one F atom replacing one O atom in a-Ga2O3 / HISS (remark: a learned potential made the glass; not checked against measurements) / standard deviation over sites of the Fermi level, counted upwards from the conduction band minimum, at which the ion takes two electrons and parts into a neutral O vacancy and a distant ion (charge +1) 0.20 eV